Calculated properties

monoclinic ZrO2 in P21/c, interstitial C, net spin 0 μB at charge +4 and 1 μB at charge +3, in a metastable form at charge +3 / HISS (remark: one charge is never the lowest (negative U); such values missed their lab check) / emission linewidth at 0 K for electron capture by the +4 charge state: 0.51 eV
amorphous InGaO_x (In/Ga = 1/1), O atom (of those within 4 Å) whose 1s level changes most at an O vacancy holding one H (charge +1) / HSE06 on r²SCAN geometries (remark: such values missed their lab check; a learned potential made the glass; some sites aren't minima in HSE06; some sites include a lasting rearrangement of the glass) / average absolute ¹⁷O quadrupole coupling constant C_Q for 24 sites: 4.19 MHz / min abs(C_Q) of ¹⁷O over 24 sites: 1.06 MHz / ¹⁷O NMR quadrupolar coupling magnitude abs(C_Q), highest of 24 sites: 6.94 MHz / standard deviation (1σ) of the magnitude of the ¹⁷O quadrupolar coupling constant C_Q over 24 sites: 1.71 MHz / ¹⁷O NQCC magnitude abs(C_Q), averaged over the 4 sites where it is bonded to 3 Ga: 5.64 MHz / mean abs(C_Q) of ¹⁷O bonded to 2 In and 1 Ga (5 sites): 6.01 MHz
elementary step CH3CH2I* → CH3CHI* + H* on CO-covered Ir(111) with 7.8 preadsorbed CO per nm², periodic surface cell of 1.03 square nanometres / rev-vdW-DF2 (remark: this method missed its lab check on clean surfaces' barriers; the barrier may be too high, as the path starts above the reactants' lowest state; the layer rearranges into a higher form than its reference, and a lower one may exist) / transition-state energy relative to the gas-phase reactant: 0.74 eV / change in transition-state energy from the clean surface, with both energies relative to the gas: 1.11 eV
SiO2 on the (001) surface of Si0.75Ge0.25 constrained in plane to the silicon lattice, Si atom (bonded to 4 O at 1.61 to 1.63 Å; 5.2 Å from the defect's centre; 1.4 Å into the amorphous SiO2 from the interface) at interstitial H (charge 0; spin moment 1 μB; 0.9 Å into the amorphous SiO2 from the interface) in a stack / PBEsol ΔSCF on HSE06 geometries (remark: atoms' shifts narrowly missed their lab check; one small model of the interface; the alloy is an ordered stand-in; the frozen core made Si's shifts 12% too large in test molecules) / initial-state component of the Si 2p CLS vs. the same atom in the defect-free cell: -0.02 eV / final-state (screening) contribution to the Si 2p binding energy shift relative to the same atom in the defect-free structure: -0.02 eV
surface dissociation step HfHCl2* + * → HfHCl* + Cl* on Hf/N-terminated HfN(100) / rev-vdW-DF2 / transition-state Hf–Cl bond length for the bond being broken: 3.41 Å / TS imaginary mode frequency with a frozen slab (absolute value): 68 cm-1 / net QTAIM charge on the adsorbate in the transition state: -0.92 e / change in forward activation energy on including zero-point energy: -0.01 eV
sapphire (Al2O3), pair made of silicon on the aluminum site and silicon on the aluminum site, charge -2, C3 symmetry, local vibrational mode: the 2nd highest of 2 / HSE06 at r²SCAN's lattice (remark: its lab check passed, but had no case like this; may lie within the host's longitudinal optical band) / harmonic vibrational frequency: 931 cm-1
(110) surface of GaAs, initially bare, with 5.9 chlorine atoms added per square nanometer, recoil ejection of GaCl from the surface, collective outward surface-normal kick of GaCl, 2 Ga-As and 1 Ga-Cl substrate bonds, Ga 1.95 Å below the highest atom, 1.35 nm² cell, 0 K / HSE06 on r²SCAN geometries (remark: not checked against measurements) / ΔE for removal of neutral GaCl to infinity (all atoms frozen): 3.20 eV
ceria (CeO2), lithium on the cerium site / r²SCAN with HSE06 band edges (remark: r2SCAN misplaces the host's 4f levels; the host's gap may be too narrow; the carriers probably lie mostly on the host's atoms) / donor level (0/+) above Ev: 0.86 eV / donor level (0/+) below Ec: 2.77 eV / transition level (3−/0) above Ev: 1.52 eV / transition level (3−/0) below Ec: 2.11 eV
NiF2(110), reaction Ni(NH3)* + NH3(g) → Ni(NH3)2* at a top Ni atom (originally bonded to 5 F), 1.20 nm² cell / HSE06-D3(BJ)//r²SCAN+rVV10 (remark: not checked against measurements) / ΔE of ligand uptake: -0.08 eV
bare (111) face of Cu2O, Hf atom (bonded to 3 N and 5 C, and to O of the surface) of intact adsorbed HfCp(NMe2)3, at a coverage of 0.81/nm² / HSE06 ΔSCF on r²SCAN+rVV10 geometries (remark: not checked against measurements; another termination may be more stable; the surface is metastable, as it has a lower form; partly dissociated, with a bond stretched by over 18%; less sure, as electrons probably drifted into a level that the hole pulls down; less sure for a transition metal in a compound) / ΔBE(Hf 4f7/2) relative to Hf bonded to 3 N and 5 C in HfCp(NMe2)3(g): 0.94 eV
decomposition of Al(CH3O)(CH3)* to Al(CH3O)* + CH3* on D0₂₃-structured (I4/mmm) ZrAl3(110) with Al termination / rev-vdW-DF2 (remark: this method puts whole depositions too far uphill) / ΔEr (each adsorbed species calculated separately): 0.77 eV
single Si atom on freestanding graphene with one O-substituted nanopore (six-carbon ring removed, all 6 rim C atoms replaced) / r²SCAN+rVV10 (remark: barely checked against measurements; bonds of the sheet break open) / deepest-site energy with respect to the adsorbed atom on the undefected layer: -2.22 eV
Cr at the Ru/TiN coincidence phase boundary, (0001) plane of Ru against the N-terminated (111) plane of TiN, one impurity atom per 1.01 nm², near-coincidence match of 16:13 surface cells, in-plane rotation 13.9°, misfit accommodated by straining TiN 0.3% and 0.3% / PBEsol (remark: not checked against measurements; an idealized interface, with no sites tried inside the TiN) / E_seg at the most favorable segregation site, relative to a substitutional site in bulk Ru (negative if bound): -0.90 eV
rutile TiO2 in P42/mnm, cobalt on the titanium site, charge +1, spin 1, about C1 symmetry, nucleus: Ti with 6 O at 1.82 to 2.17 Å, 2.17 Å from the atom with the most spin / HSE06 (remark: not checked against measurements; this charge is never the stable one; the sign means little, as η is near 1) / ⁴⁷Ti QCC: 26.4 MHz / asymmetry of the EFG tensor: 0.96
amorphous InZnO_x (In/Zn = 5/1), In atom (bonded to 5 O at 2.10 to 2.23 Å), undefected host, quenched structure no. 3 / r2SCAN (remark: such values missed their lab check, which had only other elements; a learned potential made the glass) / ¹¹⁵In C_Q: 139 MHz / asymmetry ηQ of the quadrupole coupling tensor: 0.34
Si vacancy near the Si(001)/pseudomorphic Ge interface, 7.5 Å deep on the Si side of interface 1, 4 Si bonds at the site / HSE06 (remark: one site in one model; this method missed its lab check) / isotropic Si-29 hyperfine coupling constant of the atom with the largest spin density, charge state -1: -367.8 MHz